DFT results

LaDy₂BiThO₄Te in #99 by hybrid DFT (HSE06) (remark: 4f moments left out) -> magnetic moment 0.0 Bohr magnetons per atom
KSnSb in #166, temperature: 300, bands: hse06, carriers: electrons, doping: 19 by AMSET without the carriers' screening of phonons (r2SCAN's bands fitted to HSE06's, with spin-orbit coupling) -> electron mobility at room temperature (AMSET) 282 cm²/(V s), second-best-axis μn at room temperature computed with AMSET 352 cm²/(V s), POP share of the total electron scattering rate at room temperature (pure crystal) 86 %, polar optical phonon scattering rate of electrons in the pure crystal at room temperature 23.7 per ps, electron mobility at n = 10¹⁹ cm⁻³ and 300 K (AMSET) 184 cm²/(V s), electrical conductivity at an electron concentration of 10¹⁹ cm⁻³ and 300 K (AMSET) 295 S/cm
Cu2ZnSiSeS3 in Cm by hybrid DFT (HSE06) -> computed smallest direct band-gap energy Eg,dir 2.26 eV, computed E_gap with SO coupling 2.25 eV, volumetric mass density 4.32 g/cc, energy relative to competing phases 12 meV/atom
Hf4Ni4Ga2SbAs in I-42m by DFT (r2SCAN) -> G-modulus 86 GPa, E 216 GPa
gadolinium pyrosilicate (Gd₂Si₂O₇) in #14 by DFT (r2SCAN) -> K0 113 GPa
Ga2Se5 in C2 by r2SCANh -> computed smallest direct band-gap energy Eg,dir 2.31 eV, computed E_gap with SO coupling 2.16 eV, volumetric mass density 4.69 g/cc, energy relative to competing phases 32 meV/atom
AlNbO₃ in #187 by DFT (r2SCAN) -> magnetic moment 0.0 Bohr magnetons per atom
Si3C2S2 in P-4m2, temperature: 300 by r2SCAN+D4 -> LTC in the direction of easiest heat flow at room temperature from the phonon Boltzmann equation at the r2SCAN level 163.57 W/mK, isotopically pure average lattice thermal conductivity at room temperature (r2SCAN, BTE) 120.24 W/mK, 4-phonon to total scattering rate ratio for heat-carrying modes (phonon BTE, r2SCAN, 300 K) 3.9 %, r2SCAN BTE mean free path Λ50 at 50% thermal conductivity accumulation at room temperature 212.7 nm, BTE-calculated LTC along the a axis at room temperature using r2SCAN 163.57 W/mK, component of the lattice thermal conductivity tensor along b at room temperature (DFT-r2SCAN, BTE) 163.57 W/mK
CaCu₂Al in #33, (210) face by DFT (PBEsol) -> γ_surf 1.2 J m⁻²
HgIn₂O₄ in #227, temperature: 300, grain: 20 by r2SCAN+rVV10 -> c-axis κ_lat at room temperature from first-principles Boltzmann transport (r²SCAN) 4.13 W/mK
Li₂TiSe₃ in #12 by hybrid DFT (HSE06) -> computed smallest direct band-gap energy Eg,dir 1.28 eV
WRuOs in #40 by DFT (r2SCAN) -> reflectivity at 58.4 nm (TDDFT) 40.4 %, reflectivity at 30.4 nm (TDDFT) 0.72 %, absorption length at 58.4 nm (TDDFT) 4.1 nm, absorption length at 30.4 nm (TDDFT) 16.9 nm
TlAlTe₂ in #140 by r2SCAN+rVV10 -> V/N 31 Å³/atom
HgAsP in #33 by DFT (r2SCAN) -> K0 50 GPa
NaTaO₂ in #194 by hybrid DFT (HSE06) -> computed band gap 2.3 eV
Mg₂Hf₂(CN₂)₃N₂ in #166 by hybrid DFT (HSE06) -> computed band gap 3.8 eV